{"compound": "HfO2 monovacancy (3-fold coordinated site, Δμ(O) = −1.9 eV)", "method": "HSE06", "remark": "Fermi level 2 eV below the conduction edge", "formation energy [eV]": 4.33}